Simulation summary

With DFT (PBEsol), we obtain for the N(O) defect in LaOH (No. 129) (N doping level: 12.5%) a net spin moment of the cell of 0.968 μB and a largest spin moment on one atom of 0.205 μB. Calculations on a neutral P vacancy (site 1 of 6) in InGa3B2P6 (P3m1) (36-atom cell, from the pure elements) with r2SCAN meta-GGA (remark: doubtful: it includes the strain energy of another functional's geometry) yield a formation energy of 2.59 eV. Calculations on a (110) slab of Co2Ag (No. 139) (7.5 Å thick film) with PET-OMat-S (machine-learned potential) yield a surface energy of 1.51 J/m². Calculations on the (11-20) surface of Si2GeSn (R3m) (8.3 Å film, hydrogen-capped) with MS2 yield a computed band gap of 1.56 eV. Calculations on ordered Pb2Si0.5Ge0.5 (No. 123) with PW91 yield a density of states within about 0.2 eV of the Fermi level of 0.321 states/eV per atom. Calculations on a (100) slab of Ba3Al2Si2 (No. 71) (10.6 Å thick film) with MACE-MPA-0 (machine-learned potential) yield a surface energy of 0.65 J/m². Calculations on a thin (100)-oriented layer of hafnium(IV) oxide (HfO2) (t ≈ 9 Å, outermost Hf atoms replaced with Ti) with DFT-LDA yield an electron affinity of 4.58 eV. With DFT (PBEsol), we obtain for ordered CdTe0.5Se0.5 (No. 115) a computed band gap of 0.40 eV. With SevenNet-l3i5 (machine-learned potential), we obtain for V4Co2Ni2SiGe3 (No. 42) a bulk modulus of 211 GPa. With DFT-LDA, we obtain for Cs3TlSn2Cl12 (P-4m2) (remark: doubtful) a hole mass (harmonic mean over directions) of 1.787 m_e. With PET-OMat-S (machine-learned potential), we obtain for the V(N)^{×} defect (next to 3 Al and 1 Ga) in ScGaAl2N4 (No. 6) (pure-element reservoirs, 32-atom supercell) a formation energy of 3.90 eV. Calculations on a (001) slab of elemental silicon (Si) (d_slab = 8.2 Å, hydrogen termination) with DFT (PBE) yield an electron affinity of 3.66 eV.